Computed values

Compound; Symmetry; System; Theory; Remark; Result
Hf2VTe6; C2/m, #12; -; PBEsol+DMFT; -; "largest lasting moment of a d shell in the paramagnet 1.954 μB; largest instantaneous moment of a d shell 2.484 μB; mass enhancement of the quasiparticles 2.744"
(0 1 0)-oriented Cu2NiO3 surface; Pmmn, #59; 9.3 Å film; PBEsol; "not the ground state; doubtful"; net magnetic moment 0.20 μB per atom
W5Ag; -; film, in (010) orientation,, about 14 Å thick ({100} on the underlying cubic axes); PBEsol; -; density of states within about 0.2 eV of the Fermi level 1.001 states/eV per atom
La2Ir; P-3m1; -; rev-vdW-DF2; -; "density of states within about 0.2 eV of the Fermi level 0.773 states/eV per atom; mean Fermi velocity 3.953 10⁵ m/s"
PtSSe; Cm, #8; two-dimensional (2D) nanosheet, 1 layer; HSE06+D3; doubtful; ionization potential 6.94 eV
ZrS2; R-3m, #166; two-dimensional (2D) nanosheet, 5 layers; rVV10; -; mean electron effective mass 0.51 electron masses
TiNi5Cu2; I4/mmm; (100) surface, 5.4 Å film; r2SCAN; -; surface energy 2.39 J/m²
(1 0 0)-oriented BaCoTe2O8 surface; C2/m, #12; 8.5 Å film; mTASK; -; net magnetic moment 0.42 μB per atom